MACE-MPA-0 (machine-learned potential) predicts that ZnIrSr2 (R3m) has a Hill-averaged shear modulus GH of 12.34 GPa, an aggregate Young's modulus Y (VRH) of 31.86 GPa, a single-crystal elastic constant C11 of 72.28 GPa, a single-crystal elastic constant C12 of 34.38 GPa, a single-crystal elastic constant C13 of 7.08 GPa and a single-crystal elastic constant C33 of 26.72 GPa.
HSE06 gives Li substituting for B (5-fold site) in MgB4 (Pnma) (1 in 32) an energy of substitution of 4.05 eV.